Computed values

O vacancy close to the GaN(0001)/Al2O3 interface (Al2O3/GaN interface #2 (N-polar, (000-1)), 1.1 Å on the amorphous Al2O3 side) was studied in HISS (remark: one site in one model; one charge is only metastable; the defect moves or rebonds away from this site; a lower structure may be missing; the same calculation in HSE06 missed its lab check), where its energy of the +2/+1 transition level relative to the valence-band edge of GaN equals 5.46 eV.